First-principles data

crystal, case, method, remark, initial-state indium 1s core-electron binding energy minus its mean value in the film without defects [eV], "initial-state contribution to the In 1s binding energy shift, referenced to the same atom with no defect present [eV]"
amorphous InGaZnO4 with a low mass density of 5.53 g cm⁻³, "In atom (bonded to 6 O; 3.04 Å from the defect) at interstitial H (charge +1; as a hydroxyl; nearest metals Zn at 2.4 Å, Ga at 2.5 Å, Ga at 2.5 Å, In at 2.6 Å and In at 3.0 Å)", r2SCAN, "not checked against measurements; a learned potential made the glass; without the cell's charged background, about 0.2 eV higher per unit of positive charge; with the core hole its sign may differ", 0.35, 0.17